- V_O + H near the interface of m-HfO₂(001) on amorphous SiO₂, 2.0 Å into the amorphous SiO2 from interface 1: HSE06 hybrid DFT (remark: one site in one model; the passivant doesn't stay bonded at the defect; includes a wider rearrangement of the stack; this method missed its lab check) transition level above valence band of monoclinic HfO2 (+3/+1) 2.75 eV